{"compound": "a-Ga-Zn-O (cation ratio Ga:Zn = 1:2)", "system": "Zn atom (bonded to 3 O; to 4 O without the defect; 2.28 Å from the defect) at an O vacancy holding two H (charge 0; as two H on metals; the missing O was bonded to 4 Zn; nearest metals Zn at 1.6 Å, Zn at 1.8 Å, Zn at 2.3 Å, Zn at 2.6 Å and Zn at 3.4 Å)", "method": "r2SCAN", "remark": "not checked against measurements; a learned potential made the glass; with the core hole its sign may differ", "initial-state Zn 1s binding-energy shift (relative to its element's mean in the defect-free film) [eV]": 1.20, "initial-state Zn 1s binding-energy shift (relative to the same atom without the defect) [eV]": 0.65}